Simulation summary

ωB97M-V//ωB97X-D3(BJ) predicts that the gas-phase oxygen transfer Pt(CH2CHCH2)2 + N2O → PtO(CH2CHCH2)2 + N2 (remark: this method missed its lab check on activation energies; a far lower saddle may exist) has an activation enthalpy at 298 K (from separated reactants, singlet path) of 196.8 kJ/mol.
r²SCAN+rVV10 predicts that the tetragonal (P42/nmc) phase of ZrO2 with cation-site Al on 6.25% of cation sites and anion-site Cl on 3.12% of anion sites (unstressed, disorder represented by a single Zr30Al2O62Cl2 quasirandom cell) (remark: not checked against measurements) has a shortest edge of the pseudocubic cell of 5.099 Å, a middle edge of the pseudocubic cell of 5.103 Å and a longest edge of the pseudocubic cell of 5.248 Å.
HISS gives Re on Ti's site in rutile TiO2 [P42/mnm] (net spin 1 μB at charge +2 and 2 μB at charge +1, in a metastable form at charge +1) (remark: depends on the cell's size; such barriers missed their lab check, and real ones can be far lower) a classical capture barrier from the configuration-coordinate curves (electron capture at charge +2) of 0.18 eV and a Marcus capture barrier (electron capture at charge +2) of 0.12 eV.
LAK ΔSCF on r²SCAN geometries predicts that an O atom (neighbours In at 2.11 Å (which has 5 O), In at 2.12 Å (6 O), In at 2.13 Å (3 O); 2.67 Å from the defect) at an O vacancy holding one H (charge -1; as H on metal; the missing O was bonded to 2 In and 2 Zn; nearest metals Zn at 2.1 Å, In at 2.2 Å, In at 2.3 Å, Zn at 2.8 Å and Zn at 3.0 Å) in non-crystalline In-Zn oxide of metal composition In:Zn = 1:3 (remark: not checked against measurements; a learned potential made the glass; it may ionize in a larger cell; metals trap two of the electrons, and in HSE06 such forms are almost never as stable as charge +1; without the cell's charged background, about 0.2 eV higher per unit of positive charge) has a core-level O 1s binding-energy shift (relative to its element's mean in the defect-free film) of -0.27 eV.
rev-vdW-DF2 predicts that an adlayer of acac on Al/Cu-terminated θ-CuAl2(101) (1.88 nm² cell, acac: acetylacetonate) (remark: at best metastable in rev-vdW-DF2; lies above a mixture of thinner and denser layers in rev-vdW-DF2) has a work function (2.7 per nm²) of 2.57 eV and a mean Bader charge per adsorbate (2.7 per nm²) of -1.08 e.
r²SCAN predicts that an O vacancy decorated with 2 H atoms in the interfacial region of orthorhombic Hf0.5Zr0.5O2(100) on amorphous SiO2 (d_int = 1.9 Å (in a-SiO2, from interface #1)) (remark: one site in one model; the passivant doesn't stay bonded at the defect; this method missed its lab check) has a O-H bond length (charge state +2) of 0.973 Å, a harmonic O-H stretch wavenumber (charge state +2) of 3624 cm-1, an anharmonic O-H stretch wavenumber (charge state +2) of 3432 cm-1, a harmonic O-D stretch wavenumber (charge state +2) of 2638 cm-1 and an anharmonic O-D stretch wavenumber (charge state +2) of 2536 cm-1.
HSE gives an H-decorated O vacancy near the Al2O3 interface on the As-terminated In0.5Ga0.5As(001) surface (1.8 Å inside the amorphous Al2O3 layer from interface 1, the top As-terminated (001) In0.5Ga0.5As face) (remark: one site in one model; not checked against measurements) a binding energy (positive if bound) relative to a free H atom (charge 0 before and after) of 2.36 eV, a binding energy (positive if bound) relative to a free H atom (charge -1 before and after) of 3.20 eV, a binding energy (positive if bound) relative to a free H atom (Fermi level at the VBM of In0.5Ga0.5As) of 3.02 eV, a binding energy (positive if bound) relative to a free H atom (Fermi level at mid-gap of In0.5Ga0.5As) of 2.76 eV and a binding energy (positive if bound) relative to a free H atom (Fermi level at the CBM of In0.5Ga0.5As) of 2.50 eV.
DD-r²SCAN gives the (Ge_Si + Pt_Si) complex in Si (silicon) (total magnetic moment 1 μB for q = +1 and 0 μB for q = 0) (remark: the spin is unsure; the pair isn't bound at some charges) a mass-weighted displacement ΔQ between the charge states (+1/0) of 3.01 amu^½ Å and a largest displacement of an atom between the charge states (+1/0) of 0.19 Å.
r²SCAN gives an O atom (bonded to 2 In and 2 Ga; 3.69 Å from the defect) at an O vacancy (charge +2; the missing O was bonded to 1 In and 2 Ga; nearest metals Ga at 2.1 Å, In at 2.1 Å, Ga at 2.2 Å, Ga at 2.6 Å and Ga at 3.4 Å) in non-crystalline In-Ga oxide of metal composition In:Ga = 1:2 (remark: not checked against measurements; a learned potential made the glass; without the cell's charged background, about 0.2 eV higher per unit of positive charge; with the core hole its sign may differ) an initial-state O 1s binding-energy shift (relative to its element's mean in the defect-free film) of 0.56 eV and an initial-state O 1s binding-energy shift (relative to the same atom without the defect) of 0.30 eV.
DD-r²SCAN predicts that the (Mg_C + Sn_C) complex in diamond (carbon) (minimum-energy configuration at every charge state) has a relaxation volume (charge +1, Fermi level at the valence band top) of 22.2 Å³, a relaxation volume (charge +1, Fermi level at the conduction band bottom) of 23.1 Å³, a slope of the formation energy with tensile biaxial strain in the (001) plane (charge +1, Fermi level at the valence band top, minimum over orientations) of -1191 meV/%, a slope of the formation energy with tensile biaxial strain in the (001) plane (charge +1, Fermi level at the valence band top, maximum over orientations) of -1144 meV/%, a slope of the formation energy with tensile strain under uniaxial stress along [110] (charge +1, Fermi level at the valence band top, minimum over orientations) of -770 meV/% and a slope of the formation energy with tensile strain under uniaxial stress along [110] (charge +1, Fermi level at the valence band top, maximum over orientations) of -409 meV/%.
r²SCAN+rVV10 predicts that an O atom (bonded to C, and to Hf of the surface) of intact adsorbed acetylacetone (enol) on hydroxylated (001) surface of monoclinic HfO2 with 7.6 bridging OH groups per nm² (at a coverage of 0.95/nm²) (remark: at best metastable, as a reacted form is lower) has a bond length O-C of 1.27 Å, a bond length O-Hf (to the surface) of 2.29 Å and a height above the adsorbate-free surface's top heavy atom of 0.9 Å.
PBEsol on r²SCAN geometries predicts that amorphous W50Si20N30 with one added Y atom (largest-void insertion with ionic relaxation, mean of the per-site values) (remark: not checked against measurements; a learned potential made the glass; an estimate, as the glass settled further at some sites) has a solution energy (against bulk Y) of -1.49 eV.
harmonic transition-state theory on RPBE//rev-vdW-DF2 predicts that the reaction Rh(C2H4)2(acac)* + O* → Rh(CH3C(O)CHC(CH2)O)(C2H4)2* + OH* on Rh(211) precovered with 7.9 O per nm² (1.78 nm² cell, acac: acetylacetonate) (remark: the surface itself rearranges; the layer rearranges into a higher form than its reference, and a lower one may exist; the barrier may be too high, as the path starts above the reactants' lowest state; may be too fast, as any rise to the separated fragments isn't counted) has a log10 of the forward rate constant in s⁻¹ (200 °C, per site at unit coverages) of -17.3, a log10 of the forward rate constant in s⁻¹ (300 °C, per site at unit coverages) of -12.3 and a log10 of the forward rate constant in s⁻¹ (400 °C, per site at unit coverages) of -8.7.
HSE predicts that an O vacancy in amorphous In-Ti oxide (In:Ti = 5:1) (mean over 3 sites with 3 In + 1 Ti around the O site) (remark: a learned potential made the glass; not checked against measurements) has a lowest single-hop barrier (charge +2, the vacancy moves) of 0.33 eV.
harmonic transition-state theory on r²SCAN+rVV10//rev-vdW-DF2 gives the reaction RuCp2* → Ru(Cp)* + (Cp)* on Al-terminated RuAl(100) precovered with 22.3 Ru per nm² (1.61 nm² of surface per periodic cell) (remark: the same calculation in rev-vdW-DF2 missed its lab check on clean surfaces' barriers; may include the slab's own magnetism; an adsorbate's ring lies on the surface, and has nearly left its metal; it may split as it lands; the program warned about an electronic state; the search may have missed a lower arrangement of the layer; may be too fast, as any rise to the separated fragments isn't counted) a log10 of the forward rate constant in s⁻¹ (200 °C) of 11.4, a log10 of the forward rate constant in s⁻¹ (300 °C) of 11.6 and a log10 of the forward rate constant in s⁻¹ (400 °C) of 11.8.
r²SCAN + transition-state theory predicts that interstitial H in amorphous In-Ga-Zn oxide (In:Ga:Zn = 1:4:1) (174-atom sample no. 7) (remark: a learned potential made the glass; the activation energy is too high, to judge by measurements) has a log10 of the defect's diffusivity in cm²/s (at 100 °C, Fermi level at the conduction band minimum, with trapping at charge -1) of -17.9.
ωB97M-V/C-PCM//B3LYP-D4 predicts that the oxidative attack of aqueous H2O2, together with HF, on the Ge–Si bond of the SiGe model cluster Ge(OH)3-SiH3 (3 extra explicit H2O, preassociated etchant at 1 mol/L, multistep oxidation) (remark: this method missed its lab check) has a Gibbs energy of the product complex relative to the separated reactants (25 °C) of -436.1 kJ/mol.
HSE gives the (Li_Zn + Mg_Zn) complex in InGaZnO4 (IGZO) [P2/m] (Ga and Zn ordered in rows, charge 0, spin 1/2, about C1 symmetry, nucleus: Ga with 5 O at 1.87 to 2.11 Å, 1.91 Å from the atom with the most spin) a net spin on the atom (in its Voronoi cell) of -0.011 electrons, a net s spin on the atom (in its PAW sphere) of -0.005 electrons and a net p spin on the atom (in its PAW sphere) of -0.010 electrons.
harmonic transition-state theory on optB88-vdW//rev-vdW-DF2 gives Si3H8* dissociation to SiH3SiHSiH3* and H* on the Co/Si-terminated CoSi(100) surface at a preadsorbed CO coverage of 3.4 nm⁻² (1.17 nm² of surface per periodic cell) (remark: the same calculation in rev-vdW-DF2 missed its lab check on clean surfaces' barriers; it may split as it lands; the barrier may be too low, as DFT didn't follow the whole path) a log10 of the forward rate constant in s⁻¹ (200 °C) of 12.5, a log10 of the forward rate constant in s⁻¹ (300 °C) of 12.8 and a log10 of the forward rate constant in s⁻¹ (400 °C) of 13.0.
transition-state theory on r²SCAN+rVV10 predicts that the reaction O-H* + SiMe2Cl2 → O-SiMe2Cl* + HCl (first ligand exchange) on OH-terminated α-cristobalite SiO2(101) with 4.9 OH nm⁻² as single silanols (calculated in a cell of 1.63 square nanometers) (remark: this method missed its lab check on barriers) has a log10 of the rate of crossing the barrier in s⁻¹ (from the gas at 1 Torr, per free site, 100 °C) of -5.6, a log10 of the rate of crossing the barrier in s⁻¹ (from the gas at 1 Torr, per free site, 200 °C) of -4.4, a log10 of the rate of crossing the barrier in s⁻¹ (from the gas at 1 Torr, per free site, 300 °C) of -3.6, a log10 of the rate of crossing the barrier in s⁻¹ (from the gas at 1 Torr, per free site, 400 °C) of -3.0, a log10 of the rate constant of crossing the barrier in s⁻¹ (from the adsorbed state, 100 °C) of 0.2 and a log10 of the rate constant of crossing the barrier in s⁻¹ (from the adsorbed state, 200 °C) of 2.7.
r²SCAN ΔSCF predicts that a Ga atom (neighbours O at 1.83, 1.83, 1.85 and 1.89 Å; nearest metal Ga at 2.85 Å; 3.35 Å from the defect) at interstitial H (charge +1; as a hydroxyl; nearest metals Zn at 2.4 Å, Ga at 2.5 Å, Ga at 2.8 Å, Ga at 2.8 Å and Ga at 2.9 Å) in non-crystalline Ga-Zn oxide of metal composition Ga:Zn = 2:1 (remark: not checked against measurements; a learned potential made the glass; includes a lasting rearrangement of the glass; without the cell's charged background, about 0.2 eV higher per unit of positive charge) has a core-level Ga 2p binding-energy shift (relative to its element's mean in the defect-free film) of 0.29 eV.
r²SCAN+rVV10 predicts that the reaction O-H* + VOCl3 → O-VOCl2* + HCl (first ligand exchange) on hydroxylated α-Al2O3(0001), with 15.3 bridging OH per nm² (1.37 nm² cell) has a length of the new V-O bond in the product of 1.68 Å.
r²SCAN+rVV10 predicts that Ge_Al in ordered AlSb0.75As0.25 [P-43m] (ordered alloy) has a Bader charge of the Ge atom (defect charge +1) of 0.17 e.
LAK on r²SCAN geometries predicts that a Ga atom (neighbours O at 1.83 and 1.91 Å; H at 1.56 Å; nearest metal Ga at 2.70 Å; 1.12 Å from the defect) at an O vacancy with one H 2.1 Å away (charge 0; as H on metal; the missing O was bonded to 3 Ga; the metals nearest to the vacant site are Ga at 1.1 Å, Ga at 1.8 Å, Ga at 3.0 Å, Ga at 3.5 Å and Ga at 3.7 Å) in Ga2O3 in the amorphous phase (remark: a learned potential made the glass; this form is never the stable one in HSE06) has a net s spin on the atom (in its PAW sphere) of 0.005 electrons, a net p spin on the atom (in its PAW sphere) of 0.104 electrons and a net d spin on the atom (in its PAW sphere) of 0.020 electrons.
LDA predicts that polar Pca2₁ Hf0.5Zr0.5O2 with anion-site N at 3.12% and charge-compensating O vacancies at 1.56% of the O sites (epitaxially strained to the (111) plane of the polar phase at 0% biaxial strain, in its own lowest-energy orientation, single Hf16Zr16O61N2 SQS) (remark: not checked against measurements) has an energy relative to the polar Pca21 film of 0.0 meV per formula unit.
RPBE on r²SCAN geometries predicts that dissolved Na in V2N [P-31m] (rich limits set by the pure elements or spontaneous vacancies, ignoring other compounds) (remark: not checked against measurements) has an equilibrium activation energy of diffusion as an interstitial, from its most stable site (V-rich) of 4.65 eV and an equilibrium activation energy of diffusion as an interstitial, from its most stable site (N-rich) of 5.92 eV.
LAK on r²SCAN geometries predicts that an O atom (bonded to 2 In and 2 Zn; to 2 In and 1 Zn without the defect; 3.50 Å from the defect) at interstitial H (charge -1; as a hydroxyl; nearest metals Zn at 2.3 Å, Zn at 2.4 Å, In at 2.6 Å, Ga at 2.6 Å and Ga at 2.7 Å) in amorphous In-Ga-Zn oxide (In:Ga:Zn = 2:3:1) (remark: such values missed their lab check; a learned potential made the glass; metals trap two of the electrons, and in HSE06 such forms are almost never as stable as charge +1; includes a lasting rearrangement of the glass) has a quadrupole coupling C_Q of ¹⁷O of 2.16 MHz.
B3LYP-D4/C-PCM gives the Si–Si bond-breaking reaction of NH4⁺/F⁻ with SiF3-SiH3, a cluster model for silicon, in water (extra explicit H2O: 3, etchant: 1 mol/L, preassociated, mechanism: associative) (remark: this method missed its lab check) a Gibbs energy rise at 25 °C (between the two points that set ωB97M-V's barrier) of 101.3 kJ/mol.
RPBE on r²SCAN geometries gives one impact of a neutral 5 eV O atom on restructured a-Si3N4 with NH2 and NH (incident along the normal, aimed at a point 0.1 Å from the highest Si atom, on a line that passes 0.60 Å from H 0.7 Å above the top and 0.66 Å from N at the top, slab at 0 K) (remark: not checked against measurements; a longer run might end differently; one trajectory, not a mean; a learned potential made the glass) a lasting energy change (of the relaxed slab holding the O and whatever left it, at rest, over the untouched slab and the free projectile) of -2.06 eV.
HSE06 on r²SCAN geometries predicts that a Zn atom (neighbours O at 1.89, 1.92, 2.06 and 2.48 Å; nearest metal Ga at 2.90 Å; 3.07 Å from the defect) at an O vacancy (charge +2; the missing O was bonded to 1 Ga and 3 Zn; nearest metals Ga at 2.2 Å, Zn at 2.7 Å, Zn at 2.8 Å, Zn at 2.8 Å and Zn at 3.1 Å) in amorphous Ga-Zn oxide (Ga:Zn = 1:1) (remark: such values missed their lab check; a learned potential made the glass; includes a lasting rearrangement of the glass) has a quadrupole coupling C_Q of ⁶⁷Zn of 34.9 MHz and a field-gradient asymmetry η of 0.89.
detailed balance with unit sticking on r²SCAN+rVV10//rev-vdW-DF2 gives SiF2I2 adsorbed on Mo/Si-terminated tetragonal MoSi2(110) (remark: the same calculation in rev-vdW-DF2 missed its lab check on binding energies) a log10 of the desorption rate constant in s⁻¹ (200 °C) of -4.7, a log10 of the desorption rate constant in s⁻¹ (300 °C) of -0.9 and a log10 of the desorption rate constant in s⁻¹ (400 °C) of 1.7.
HISS gives a near-interface V_Si in the HfO2/SiO2/Si(110) gate stack (2.7 Å into the Si from interface 4, the lower (110) face of Si against SiO2, at a site bonded to 4 Si, Fermi level at the VBM of Si, against Si) (remark: one site in one model; not checked against measurements) a formation energy (charge -1) of 4.56 eV and a formation energy (charge -2) of 6.06 eV.